Task: estimate the r²SCAN result for a defect pair of Mg on the Si site and vanadium on the Si site in 4H-silicon carbide in P6<sub>3</sub>mc, hexagonal (in its lowest form at each charge) (remark: not checked against measurements).
Answer: lowest principal value of the elastic dipole (positive if it expands the crystal) (charge -2, Fermi level at the valence band top) 11.2 eV, middle principal value of the elastic dipole (positive if it expands the crystal) (charge -2, Fermi level at the valence band top) 17.7 eV and highest principal value of the elastic dipole (positive if it expands the crystal) (charge -2, Fermi level at the valence band top) 21.4 eV

Task: estimate the GGA-PBEsol result for the band of the O-H stretch of hydrogen-bonded OH bonded to two Al (2 modes per cell) at the reacting site before the step O-H* + Ru(EtCp)2 → O-Ru(EtCp)* + EtCpH on hydroxyl-terminated α-Al<sub>2</sub>O<sub>3</sub>(0001) (15.3 μ-OH/nm²) (1.4 nm² cell) (remark: not checked against measurements).
Answer: infrared intensity (per cell, field normal to the surface) 0.4 km/mol

Q: What does r²SCAN give for a defect pair of substitutional Zn and an interstitial Co atom in c-silicon (net spin 1 μB at charge 0 and 2 μB at charge -1) (remark: the spin is unsure; from an extrapolated curve; such barriers missed their lab check, and real ones can be far lower)?
A: The classical capture barrier from the configuration-coordinate curves (electron capture at charge 0) is 0.51 eV.

Task: estimate the r²SCAN result for W at the coincidence interface of Rh(111) with N-terminated WC-type TaN(0001) (one solute atom per 1.00 nm², matched at 16:13 surface cells, rotated by 13.9°, TaN strained by 1.5% and 1.5%) (remark: this method missed its lab check; an idealized interface, with no sites tried inside the TaN; the host has moments that may be an artifact; may not be fully relaxed; the fracture surfaces are metastable).
Answer: Rice-Wang change in the work of separation per solute atom (negative if embrittling) (solute on the Rh fracture surface) -0.01 eV and change in the work of separation per area (solute on the Rh fracture surface) 0.00 J/m²

Task: estimate the r²SCAN result for an O atom (bonded to 3 Ga; 2.45 Å from the defect) at interstitial H (charge -1; as a hydroxyl; nearest metals Ga at 2.4 Å, Ga at 2.5 Å, Ga at 2.5 Å, Ga at 2.7 Å and Ga at 2.8 Å) in amorphous ternary oxide containing indium and gallium in a mole ratio of 1 to 5 (remark: not checked against measurements; a learned potential made the glass; metals trap two of the electrons, and in HSE06 such forms are almost never as stable as charge +1; without the cell's charged background, about 0.2 eV higher per unit of positive charge; with the core hole its sign may differ).
Answer: initial-state O 1s binding-energy shift (relative to its element's mean in the defect-free film) 0.18 eV and initial-state O 1s binding-energy shift (relative to the same atom without the defect) 0.07 eV

Q: What does HSE06 + transition-state theory with a kT/h prefactor give for the nitrogen dangling bond backed by two silicon atoms in the vicinity of the interface between a nitrided SiO<sub>2</sub> film and (110)-oriented silicon (0.3 Å into the amorphous SiO2 from interface 2, total charge 0, reaction: N-H + H′2 → N-H′ + HH′) (remark: one path at one site in one model; this method missed its lab check)?
A: The log10 of the zero-point-corrected forward rate per second (at 125 °C) is -26.8, the log10 of the zero-point-corrected forward rate per second (at 400 °C) is -10.3, the log10 of the zero-point-corrected reverse rate per second (at 125 °C) is -26.8 and the log10 of the zero-point-corrected reverse rate per second (at 400 °C) is -10.4.

Task: estimate the HSE06 on r2SCAN geometries result for Se-doped 3C-SiC (F-43m, 7.6×10²⁰ cm⁻³, 1.56% of C sites substituted) (periodic array of neutral dopants, at the undoped r2SCAN lattice, no spin-orbit coupling) (remark: this method missed its lab check).
Answer: optical effective mass (undoped host with as many electrons in rigid bands) 0.362 m_e and unscreened plasma energy (undoped host with as many electrons in rigid bands) 2.40 eV

Task: estimate the r2SCAN+rVV10 result for a surface Ti atom (bonded to 9 Ti, and to Co of the adsorbate; level with the adsorbate-free surface's top heavy atom) beside the adsorbed product of the step CoCp(CO)2 → Co(C5H5)(CO)* + CO* on clean Ti(0001) surface (coverage 0.84 per nm²) (remark: the product may have lower forms).
Answer: shortest bond length Ti-Ti 2.72 Å, longest bond length Ti-Ti 3.05 Å and bond length Ti-Co (to the adsorbate) 2.39 Å